At the GGA-PBEsol level, the neutral point defect V_O in Ra₂MgMoO₆ [Fm3̄m] (30-atom supercell) (remark: doubtful: the moment doesn't fit the electron count, so bands are partly filled on this k-mesh) shows a net μ_spin per cell of 1.724 Bohr magnetons and a highest spin magnetic moment among all atomic sites of 0.599 Bohr magnetons. At the r²SCAN level, the point defect Li_Ta in rhombohedral Ba₂BiTaO₆ (1/4 substitution) (remark: doubtful: the moment doesn't fit the electron count, so bands are partly filled on this k-mesh) shows a net μ_spin per cell of 1.482 Bohr magnetons and a highest spin magnetic moment among all atomic sites of 0.152 Bohr magnetons. At the r²SCAN+D3(BJ) level, the neutral point defect Clᵢ in AlSCl [P2₁/m] (48-atom supercell) (remark: doubtful) shows a net μ_spin per cell of 0.000 Bohr magnetons and a highest spin magnetic moment among all atomic sites of 0.000 Bohr magnetons. According to LAK, the neutral point defect Nᵢ in In₂Ga₂AlN₅ [Cm] (30-atom supercell) has a net μ_spin per cell of 1.011 Bohr magnetons and a highest spin magnetic moment among all atomic sites of 0.338 Bohr magnetons. At the Hartree-Fock level, the neutral point defect V_Li (next to 3 Sb) in Li₆AsSb [P6̄m2] (24-atom supercell) (remark: doubtful) shows a net μ_spin per cell of 0.000 Bohr magnetons and a highest spin magnetic moment among all atomic sites of 0.000 Bohr magnetons. According to r²SCAN, the neutral point defect Liᵢ in Cu₂Ti₃O₈ [C2/m] (26-atom supercell) (remark: not the ground state) has a net μ_spin per cell of 3 Bohr magnetons and a highest spin magnetic moment among all atomic sites of 0.548 Bohr magnetons. At the DFT-LDA level, the neutral point defect V_In (site 3 of 3) in InAlN₂ [Cm] (32-atom supercell) shows a net μ_spin per cell of 2.999 Bohr magnetons and a highest spin magnetic moment among all atomic sites of 0.823 Bohr magnetons. At the r²SCAN level, the point defect Si_O in rock-salt barium oxide [Fm3̄m] (1/27 substitution) shows a net μ_spin per cell of 2 Bohr magnetons. At the r²SCAN+rVV10 level, the point defect B_C in NiC₄N₆ (nickel dicyanamide) [P4₂/mnm] (1/16 substitution) shows a net μ_spin per cell of 9 Bohr magnetons and a highest spin magnetic moment among all atomic sites of 1.743 Bohr magnetons. At the r²SCAN level, the neutral point defect Br_I in Mn₂Cl₂BrI [Cm] (24-atom supercell) shows a net μ_spin per cell of 0.000 Bohr magnetons and a highest spin magnetic moment among all atomic sites of 4.526 Bohr magnetons. At the r²SCAN+D3(BJ)-ATM level, the point defect F_S in WMoSSe₃ [R3m] (1/4 substitution) (remark: doubtful) shows a net μ_spin per cell of 0.125 Bohr magnetons and a highest spin magnetic moment among all atomic sites of 0.043 Bohr magnetons. According to DFT-LDA, a neutral Ge vacancy (site 2 of 2) in Zn3Ga2Ge3N8 [P-4] (32-atom cell) (remark: doubtful: the moment doesn't fit the electron count, so bands are partly filled on this k-mesh) has a net μ_spin per cell of 2.735 Bohr magnetons and a highest spin magnetic moment among all atomic sites of 0.196 Bohr magnetons.